First-principles data

compound & case & method & remark & result \\
\hline
Ga2AsSb (110) with a Pd3B overlayer & - & r²SCAN with HSE06 band edges & this method failed its lab check & Schottky barrier height for electrons 0.24 eV; Schottky barrier height for holes 0.17 eV \\
tetragonal InGaP2 (112) [zincblende (110)] with a cubic Ge (110) overlayer, fit 2 & - & r²SCAN+rVV10 with dielectric-dependent hybrid r²SCAN band edges & not checked against measurements & valence band offset (Ge relative to InGaP2) 0.96 eV; conduction band offset (Ge relative to InGaP2) -0.32 eV \\
rhombohedral SrSn2As2 (0001)/hexagonal Si3N4 (10-10) & - & r²SCAN+rVV10 & - & shortest distance across the interface 2.17 Å; dipole potential step across the interface -1.80 eV \\
H_i at the Ti(0001)/4H-SiC(0001) interface & sheet concentration of 3.05×10¹⁴ atoms/cm² & r²SCAN & the contact is strongly strained; an idealized interface; this method failed its lab check on Si and Ge & relative energy of the interstitial in the interior of 4H-SiC (main interface site = 0) 3.56 eV; energy at an interstitial site in the interface with respect to the main interfacial site 0.00 eV; interstitial site energy in the bulk-like region of Ti, referenced to the main interfacial site 0.12 eV \\
Pd/GaAs junction, Pd(001) on GaAs(001), with O_As at the interface & sheet concentration of 1.56×10¹⁴ atoms/cm² & r²SCAN & an idealized interface; this method failed its lab check on Si and Ge & ΔE (substituting for As in bulk GaAs, relative to the main interface site) 1.51 eV; relative energy when substituting for As in the 8th GaAs atomic layer (main interface site = 0) 1.42 eV; relative energy for As-site substitution in the fourth GaAs atomic layer (main interface site = 0) 0.89 eV; E(As site, 2nd GaAs atomic layer) − E(main interface site) 0.00 eV \\
tetragonal Fe2B (101) contact on monoclinic HfO2 (10-1) & - & r²SCAN+rVV10 with HSE06 band edges & this method failed a lab check: a barrier's change between two metals on one substrate & Schottky barrier height for electrons 1.88 eV; Schottky barrier height for holes 3.79 eV \\
tetragonal IrO2 (100)/cubic Cu3VS4 (110) & - & r²SCAN+rVV10 & this method failed a lab check: work of separation & work of separation (WoS) 1.36 J/m² \\
cubic BaF2 (111)/cubic Cu (111) & - & r²SCAN+rVV10 & an idealized interface; this method failed its lab check & inverse interface capacitance with both electronic and lattice screening -1.1 m²/F; EOT increase with ions allowed to relax -0.4 Å \\
Sb in place of Si at the interface of HfSi2(010) on Si(001) & 1.69×10¹⁴ per cm² & r²SCAN & an idealized interface; this method failed its lab check & ΔΦBn (doped − undoped) -0.05 eV \\
a-Ti0.6Zr0.4O2 on InGaAs2 & - & r²SCAN & a learned potential made the glass; this method failed its lab check & insulator mass density ρ 4.085 g/cm3; ε_inf (insulator) 4.584 \\
cubic TiRu (100)/tetragonal MgSiAs2 (101) & - & r²SCAN+rVV10 & - & shortest distance across the interface 2.37 Å; dipole potential step across the interface -0.08 eV \\
a-Nd0.9Si0.1O1.55 on GaN & - & dielectric-dependent PBE0 & a learned potential made the glass; 4f levels left out & calculated electronic band gap of the insulating layer 5.291 eV \\
tetragonal PbTiO3 (100)/monoclinic As2S3 (010) & - & r²SCAN+rVV10 & - & work of separation (WoS) 0.54 J/m²; shortest distance across the interface 2.63 Å; dipole potential step across the interface 0.43 eV \\
Al2SiO5 (101)/Pd (111) interface & - & r²SCAN+rVV10 with HSE06 band edges & - & Schottky barrier height for electrons 3.51 eV \\
trigonal HfS2 (0001) with an orthorhombic AgCu2PS4 (010) overlayer & - & r²SCAN+rVV10 with HSE06 band edges & - & valence band offset (AgCu2PS4 relative to HfS2) 0.81 eV; conduction band offset (AgCu2PS4 relative to HfS2) 1.46 eV \\
hexagonal YCu5 (0001)/cubic CaF2 (111) & - & r²SCAN+rVV10 & this method failed a lab check: work of separation & work of separation (WoS) 0.77 J/m² \\